Compound  Space group  Theory  K0 [GPa]
Ba2SrGaO  P4/mmm, no. 123  r2SCAN  37